First-principles data

At the PBE+U level, the gadolinium iridium germanide GdIrGe (Pnma, orthorhombic) shows a magnetization M of 0.00 μB/atom.

At the PBEsol level, Ti3SiO8 (Cmmm) shows an average volume per atom of 9.7 A^3/atom.